Calculated properties

Within HSE06 ΔSCF on r²SCAN+rVV10 geometries, a surface In atom (bonded to 3 P, and to N of the adsorbate; 0.3 Å below the adsorbate-free surface's top heavy atom) beside intact adsorbed SiMe3(NMe2) on bare, unpassivated (110) InP (coverage 0.68 per nm²) (remark: its lab check passed, but had no case like this; its calibration, in a metal, may not carry over) is found to have an In 3d5/2 binding energy (referenced to the vacuum level of the adsorbate-free surface, calibrated to one measured line) of 449.25 eV.
Within PBEsol ΔSCF on r²SCAN+rVV10 geometries, a surface In atom (bonded to 5 O, and to O of the adsorbate; 1.4 Å below the adsorbate-free surface's top heavy atom; one of 2 alike) beside the adsorbed product of the step OH* + EtOH → OEt* + H2O on hydroxyl-terminated bixbyite In₂O₃(111) with 3.4 bridging OH groups per square nanometer (coverage 0.56 per nm²) (remark: its calibration, in a metal, may not carry over; the product may have lower forms) is found to have an In 3d5/2 binding energy (referenced to the vacuum level of the adsorbate-free surface, calibrated to one measured line) of 448.35 eV.